{"formula": "TiMn2ZnO6", "sg": "R3, #146", "case": "(0001) in-plane biaxial strain of +1.5%, no out-of-plane cell relaxation", "xc": "r²SCAN", "net moment [μB/atom]": 0.20}
{"formula": "Ruddlesden–Popper V2Sr3O7", "case": "uniaxial strain ∥ [100]: +1.2%", "xc": "r²SCAN", "net moment [μB/atom]": 0.17}
{"formula": "Au2Ni", "sg": "C2/m, #12", "case": "16 GPa", "xc": "GGA-PBEsol", "net moment [μB/atom]": 0.06}
{"formula": "C14H16Cu2N8S4", "sg": "P-1, #2", "case": "1.5 GPa", "xc": "r²SCAN+D3(BJ)", "net moment [μB/atom]": 0.05}